Computed values

InGaZnO$_4$ (amorphous, 6.9 surface OH per nm²), surface Zn atom (bonded to 3 O, and to Cl of the adsorbate; 3.4 Å below the adsorbate-free surface's top heavy atom) beside intact adsorbed BCl3, adsorption density 0.86 nm⁻² by r2SCAN on r2SCAN+rVV10 geometries (remark: one small patch, and a learned potential made the glass; the surface is metastable, as it has a lower form; a bond of the surface opens) => ground-state QTAIM charge of Zn 1.27 e, Bader charge on Zn in the core-hole state, including the charge of the hole 1.85 e
ZnO (zinc monoxide), substitutional P on the O site ($\mathrm{P_{O}}$), charge state -1 by r2SCAN => mean QTAIM charge q(Zn) of 4 atoms 2.2 Å from the centre of the defect 1.05 e, q$_{Bader}$(Zn) for one atom 3.1 Å from the defect center 1.28 e, mean QTAIM charge q(O) of 3 atoms 3.3 Å from the centre of the defect -1.28 e, mean QTAIM charge q(O) of 7 atoms 3.4 Å from the centre of the defect -1.27 e